Simulation summary

Sb$_2$Se$_2$Te (R-3m), atomically thin sheet, 1 layer / HSE / ionisation energy 5.75 eV